Simulation summary

crystal  case  method  remark  result
S on O's site near the interface of amorphous HfO2 on monolayer MoS2  1.4 Å into the amorphous HfO2 from interface 2, at a site bonded to 3 Hf  HSE06+D3(BJ)  one site in one model; a metastable level; a nearby site is lower; a lower state of another sort isn't counted; includes a wider rearrangement of the stack; this method missed its lab check  Franck–Condon level for the +3 → +2 charge change, measured up from the VBM of monolayer MoS<sub>2</sub> 1.16 eV; E<sub>relax</sub> after vertical transition (+3 → +2) 0.86 eV; mass-weighted atomic displacement on charge capture or emission, ΔQ (+3/+2) 4.5 amu^½ Å
interstitial oxygen near the interface between amorphous SiO<sub>2</sub> and monolayer MoS<sub>2</sub>  0.1 Å into the monolayer MoS2 from interface 1, bonded to 1 S at charge 0, bonded to 1 S at charge -2  HSE06+D3(BJ)  one site in one model; one charge is only metastable; a charge may be bound only by the small cell; this method missed its lab check  Franck–Condon level for the -1 → 0 charge change, measured up from the VBM of monolayer MoS<sub>2</sub> 1.80 eV; E<sub>relax</sub> after vertical transition (-1 → 0) 0.42 eV; mass-weighted atomic displacement on charge capture or emission, ΔQ (0/-1) 4.0 amu^½ Å